Calculated properties

PBEsol gives Nb2TaSi6 [I2_12_12_1, no. 24] (33% unlike-species pairs, I212121 ordering) a formation enthalpy of -0.64 eV per atom.
r2SCAN predicts that AlNiLa2O6 [R-3, no. 148] has a theoretical density of 6.856 g cm⁻³, an average nearest-neighbour interatomic distance of 2.018 Å, a cell length a of 5.419 Å, a lattice parameter c of 13.13 Å and a Ni-site bond length averaged over the 6 nearest neighbours of 1.949 Å.
rSCAN predicts that InCu7O4 [C2/m] has a calculated E_gap of 0.53 eV.
MACE-MPA-0 (machine-learned potential) gives Sr3AsClBr2 [P4/mmm, no. 123] (ε_biax = +1% in the (001) plane, all other strains zero) an energy relative to the unstrained structure of 1.789 meV atom⁻¹ and an average in-plane normal stress (+ tensile, − compressive) of 0.799 GPa.
PBEsol predicts that Ca2SeF2 [P-3m1, no. 164] has a C33 of 127.4 GPa, a C44 of 45.33 GPa, a ν_H of 0.261, a longitudinal sound speed in the polycrystalline material of 5.622 km/s, a polycrystalline transverse sound velocity of 3.197 km/s and a θ_D from the mean sound velocity of 403.2 K.
r2SCAN gives GaTi3C [Pm-3m, no. 221] (biaxially strained by -3% in the (001) plane) a theoretical density of 5.505 g cm⁻³, an average nearest-neighbour interatomic distance of 2.195 Å, a shortest Ti–X distance (X in the first shell) of 2.011 Å, a first-shell Ti bond distance (max.) of 2.101 Å and a (001) out-of-plane strain of 1.353 %.
PBEsol gives Rh3HfB [Pm-3m, no. 221] a longitudinal sound speed in the polycrystalline material of 5.725 km/s, a polycrystalline transverse sound velocity of 3.056 km/s and a θ_D from the mean sound velocity of 426.5 K.
PBEsol predicts that InNb2Hf [P4/mmm, no. 123] has a volume of 19.0 Å³ per atom.
r2SCAN predicts that ordered InP0.5As0.5 [P-3m1, no. 164] (25% unlike-species pairs, P-3m1 ordering) has an electronic density of states near the Fermi level (within about 0.4 eV) of 0.330 states/eV per atom and a relative energy taking the P-3m1 atomic ordering with 12% unlike-species pairs as zero of -0.328 meV atom⁻¹.
rSCAN predicts that MnY2S4 [Fd-3m, no. 227] (+1% axial strain in the [001] direction) has a magnetic moment of 0.71 μB/atom.
MACE-MPA-0+D3(BJ) (machine-learned potential) predicts that Sc3LaSe6 [Imm2, no. 44] has a volume of 25.1 Å³ per atom.
PBEsol predicts that RbCd4Bi3 [P4/mmm] has an electronic density of states near the Fermi level (within about 0.2 eV) of 0.217 states/eV per atom.
MACE-MPA-0 (machine-learned potential) gives LiBa2O6Br [Fm-3m] a formation enthalpy of -1.54 eV per atom.
PBEsol predicts that NaClF [I4/mmm] has a harmonic mean of the directional hole effective masses of 1.730 mₑ.
PET-MAD-S 1.6 (machine-learned potential) predicts that Li2SrBaSb2 [P-3m1, no. 164] has a bulk modulus of 32 GPa.
PBEsol predicts that Ca2GeF8 [C2/m, no. 12] has a m_e* of 0.76 mₑ.